First-principles data

At the DD-PBE0 on HSE06 geometries level, a W–Ba defect pair (W_Hf–Ba_Hf) in monoclinic hafnium(IV) oxide (charge -2, spin 1, about C1 symmetry, nucleus: W with 7 O at 1.94 to 2.27 Å, part of the defect and with the most spin) shows an atomic spin population (Voronoi partitioning) of 1.460 electrons.
At the r2SCAN on HSE06 geometries level, Ir incorporated on the Si sublattice in 4H-carborundum (4H polytype, charge -2, spin 3/2, on the hexagonal site of Si, about C3v symmetry, nucleus: C with 4 Si at 1.86 to 1.91 Å, 4.77 Å from the atom with the most spin, mean of 6 alike) shows an atomic spin population (Voronoi partitioning) of 0.025 electrons.